{"formula": "CrB-type YSi", "sg": "Cmcm", "xc": "PBEsol", "wavenumber of the lowest-lying optical phonon at the Brillouin zone centre (negative if imaginary) [cm^-1]": 151.0}